Simulation summary

Compound, Case, Method, Principal ¹⁷O hyperfine value (smallest in size) [MHz], Principal ¹⁷O hyperfine value (middle in size) [MHz], Principal ¹⁷O hyperfine value (largest in size) [MHz], Core-polarization part of the isotropic ¹⁷O hyperfine coupling [MHz]
baddeleyite-type HfO2, "(Zr_Hf–Sc_Hf) defect complex, charge +1, spin 1, about C1 symmetry, nucleus: O with 1 Sc at 2.16 Å and 2 Hf at 2.16 to 2.23 Å, with the most spin", HSE06, 38.4, 38.6, -144, 51.6